* SnHfSe2Te2, atomically thin sheet: r2SCAN meta-GGA (remark: doubtful) near-Fermi-level density of states (DOS, window half-width ≈ 0.2 eV) 0.151 states/eV per atom
* NiPtCo2Fe2 (P4mm, tetragonal), (001) in-plane biaxial strain of +3.6%: DFT (PBE) near-Fermi-level density of states (DOS, window half-width ≈ 0.2 eV) 0.764 states/eV per atom, spin polarization near EF -59.97 %, largest single-site spin moment (m_max) 2.806 μB, average of the two in-plane principal stresses (tension taken as positive) 5.487 GPa